According to HSE06 on r2SCAN geometries, a Ga atom (bonded to 4 O; 3.52 Å from the defect) at an O vacancy holding one H (charge +1; as H on metal; the missing O was bonded to 3 In; nearest metals In at 2.1 Å, In at 2.3 Å, In at 2.5 Å, Zn at 3.4 Å and In at 3.5 Å) in amorphous phase of In-Ga-Zn-O with 5:1:6 cation stoichiometry (remark: such values missed their lab check; a learned potential made the glass) has a ⁷¹Ga quadrupole coupling constant (C_Q) of 28.0 MHz.
According to RPBE on r2SCAN geometries, vacancy-assisted rhodium migration in molybdenum phosphide (space group P-6m2, no. 187) (occupying the Mo lattice site, associated with a missing Mo atom) (remark: not checked against measurements; activation energies built on it missed their lab check) has an in-plane migration barrier, (001) plane of 3.67 eV, an Em (3D), upper bound of 5.01 eV and a maximum saddle-point energy of the dopant-moving jumps, with the lowest dopant–vacancy pair as zero of 1.40 eV.